Computed values

At the r2SCAN level, Ga2STi6 (space group No. 225) shows a calculated density of 5.062 g/cm3, a mean nearest-neighbour distance of 2.451 Å, a unit cell dimension a of 8.443 Å and a ⟨d⟩ from the S site to its 6 NNs of 2.297 Å.

At the r2SCAN level, Ac2H4O (space group No. 166) shows an orientationally averaged effective hole mass (harmonic average) of 0.637 m0, a G_Hill of 33.21 GPa, an E_VRH of 87.60 GPa, a second-order elastic constant C11 of 153.4 GPa and a second-order elastic constant C12 of 81.32 GPa.